scandium vanadium oxide Sc$_{2}$V$_{2}$O$_{7}$ (space group C2/m, No. 12), (001) facet by r²SCAN+U+rVV10 (remark: perhaps lowered by a distortion) -> γ$_{surf}$ 1.15 J m-2